We ran optB88-vdW on Ga₃Zn₄Ba₂Ge (C222) and found that its electronic density of states near the Fermi level (within about 0.4 eV) is 0.443 states/eV per atom.
When a neutral Au vacancy (site 3 of 3) in Au5Ag6Cu (Immm) (36-atom cell) is calculated with r2SCAN+SOC, the electronic density of states near the Fermi level (within about 0.4 eV) is 0.264 states/eV per atom.
We ran HSE06 hybrid DFT on a Ge substitutional on Si (GeSi) (4-fold site) in AlPt₄La₂Si₃ (C222) (1 in 9) and found that its electronic density of states near the Fermi level (within about 0.4 eV) is 0.400 states/eV per atom.
When the neutral Pt vacancy (VPt) in Pt₂IrS₆ (C2/m) (27-atom cell) is calculated with r2SCAN+D3(BJ), the electronic density of states near the Fermi level (within about 0.4 eV) is 0.383 states/eV per atom.
We ran HSE06 hybrid DFT on a neutral N interstitial (Nᵢ) in Mo₃WN₂ (P4̄m2) (24-atom cell) and found that its electronic density of states near the Fermi level (within about 0.4 eV) is 0.400 states/eV per atom.
We ran r2SCAN meta-GGA on a Ga substitutional on Sn (GaSn) in SnNi₆Se₂ (Cm) (1 in 4) and found that its electronic density of states near the Fermi level (within about 0.4 eV) is 0.677 states/eV per atom.
When Cu₂AgAu₄ (Pbam) is calculated with DFT (PBEsol), the electronic density of states near the Fermi level (within about 0.4 eV) is 0.317 states/eV per atom.
We ran DFT (PBEsol) on a Cl substitutional on P (ClP) in PdSrP (I4₁md) (1 in 10) and found that its electronic density of states near the Fermi level (within about 0.4 eV) is 0.411 states/eV per atom.
We ran DFT (PBEsol) on Sn₂Pd₅Ag₃Au₂ (Cm) and found that its electronic density of states near the Fermi level (within about 0.4 eV) is 0.370 states/eV per atom.
We ran r2SCAN meta-GGA on a neutral Nb-on-Hf antisite defect (NbHf) (site 1 of 3) in NbTa₃Hf₃C₇ (P1) (28-atom cell) and found that its electronic density of states near the Fermi level (within about 0.4 eV) is 0.275 states/eV per atom.
We ran SCAN on Ru5Si3 (Pbam) and found that its electronic density of states near the Fermi level (within about 0.4 eV) is 0.737 states/eV per atom.
We ran HSE06 hybrid DFT on a neutral Sc interstitial (Scᵢ) in Cu₂RuSc₈ (P1̄) (33-atom cell) and found that its electronic density of states near the Fermi level (within about 0.4 eV) is 0.476 states/eV per atom.
We ran DFT (PBEsol) on CoLaAs₂ (P4/nmm) and found that its electronic density of states near the Fermi level (within about 0.4 eV) is 0.665 states/eV per atom, its spin polarization near the Fermi level is 11.85 % and its maximum site-projected spin moment is 0.342 μ_B.
When AgY₄SeS₂ (P2/m) is calculated with DFT-LDA, the electronic density of states near the Fermi level (within about 0.4 eV) is 0.540 states/eV per atom.
We ran r2SCAN+SOC on a Sc substitutional on Ti (Sc_Ti) in W₂V₅Ti (I4/mmm) (1 in 4) and found that its electronic density of states near the Fermi level (within about 0.4 eV) is 1.353 states/eV per atom.
When a Ta substitutional on W (TaW) (site 5 of 5) in MoW₅N₆ (P3m1) (1 in 20) is calculated with r2SCAN+SOC, the electronic density of states near the Fermi level (within about 0.4 eV) is 0.637 states/eV per atom.
We ran DFT (PBEsol) on a Fe substitutional on Pt (FePt) in Ga₂PdPtLa (Cmme) (1 in 6) (remark: doubtful: this method may have relaxed the cell to another structure than the given one) and found that its electronic density of states near the Fermi level (within about 0.4 eV) is 0.650 states/eV per atom, its spin polarization near the Fermi level is -7.09 %, its total spin moment per cell is 1.519 μ_B and its maximum site-projected spin moment is 1.613 μ_B.
We ran HSEsol on GaNi₄Y₄ (C2/m) and found that its electronic density of states near the Fermi level (within about 0.4 eV) is 0.616 states/eV per atom.
When a Li substitutional on Mg (LiMg) in Sn₂YMg (P4/mmm) (1 in 8) is calculated with HSE06 hybrid DFT, the electronic density of states near the Fermi level (within about 0.4 eV) is 0.422 states/eV per atom.
We ran HSE06 hybrid DFT on a neutral Ni-on-Co antisite defect (NiCo) in Ni₂CoMoSi₅ (I4̄m2) (45-atom cell) and found that its electronic density of states near the Fermi level (within about 0.4 eV) is 0.289 states/eV per atom.
When La2Cu3Ga4Ge (P-4m2) is calculated with DFT-LDA, the electronic density of states near the Fermi level (within about 0.4 eV) is 0.402 states/eV per atom.
We ran r2SCAN+SOC on a neutral Mg-on-Pd antisite defect (MgPd) (site 2 of 4) in Pd₉Zr₂Mg (P4/mmm) (24-atom cell) and found that its electronic density of states near the Fermi level (within about 0.4 eV) is 0.251 states/eV per atom.
When a neutral interstitial N atom (Nᵢ) in Zn₈CuHf₃ (Cm) (36-atom cell) is calculated with optB88-vdW, the electronic density of states near the Fermi level (within about 0.4 eV) is 0.515 states/eV per atom.
We ran DFT (PBEsol) on a Ta substitutional on Ti (TaTi) (next to 2 Al and 10 Ti) in AlTi₈ (I4/mmm) (1 in 24) and found that its electronic density of states near the Fermi level (within about 0.4 eV) is 1.311 states/eV per atom.
When a Cd substitutional on Zn (CdZn) in Zn₂AuMg (I4/mmm) (1 in 16) is calculated with HISS (remark: doubtful), the electronic density of states near the Fermi level (within about 0.4 eV) is 0.192 states/eV per atom.
We ran r2SCAN meta-GGA on a neutral La-on-Pt antisite (site 2 of 3) in La2Pt4Zn3Al (P-4m2) (30-atom cell) and found that its electronic density of states near the Fermi level (within about 0.4 eV) is 0.601 states/eV per atom.
When a Zn substitutional on In (ZnIn) (site 2 of 2) in AlIn₃Y₁₂ (P4/mmm) (1 in 6) is calculated with DFT (PBEsol), the electronic density of states near the Fermi level (within about 0.4 eV) is 1.165 states/eV per atom.
When a neutral interstitial C atom (Cᵢ) in Cr₆ZrP₄ (P6̄m2) (33-atom cell) is calculated with optPBE-vdW, the electronic density of states near the Fermi level (within about 0.4 eV) is 0.957 states/eV per atom, the spin polarization near the Fermi level is 22.71 %, the total spin moment per cell is 10.73 μ_B and the maximum site-projected spin moment is 1.038 μ_B.
When a neutral Zn-on-Rh antisite defect (ZnRh) in GaZnRh₄Sc₂ (P4/mmm) (32-atom cell) is calculated with rev-vdW-DF2, the electronic density of states near the Fermi level (within about 0.4 eV) is 0.290 states/eV per atom.
When Ga₇Zn₂Ca₂Sr (R3̄m) is calculated with HSE06 hybrid DFT, the electronic density of states near the Fermi level (within about 0.4 eV) is 0.297 states/eV per atom and the alloy formation enthalpy from the R3̄m parent compounds SrCa₂Zn₉ and SrCa₂Ga₉ is -48.75 meV/atom.
We ran r2SCAN meta-GGA on AuPtBaAs₂ (Cmme) and found that its electronic density of states near the Fermi level (within about 0.4 eV) is 0.291 states/eV per atom.
When In₁₂C₂PN₃ (P1) is calculated with DFT (PBEsol), the electronic density of states near the Fermi level (within about 0.4 eV) is 0.239 states/eV per atom and the alloy formation enthalpy from the C2/m parent compounds In₆CN₂ and In₆CP₂ is 19.99 meV/atom.